DFT results

Compound & Symmetry & Functional & Lowest frequency by r2SCAN with dispersion forces among the optical phonons at the zone's centre and the waves that double the cell [cm⁻¹] \\
\hline
AgS2 & Pa-3 & r2SCAN+rVV10 & 49 \\
cubic In8As7P & F-43m & r2SCAN+rVV10 & 36 \\
orthorhombic Ag2S (silver sulphide) & Cmcm & r2SCAN+rVV10 & 17 \\